We ran PET-OMAD-S (machine-learned potential) on Cd₂HfZrN₄ (cadmium hafnium zirconium nitride) (space group Cmmm) and found that its energy relative to the P2/m order is 183.7 meV/atom.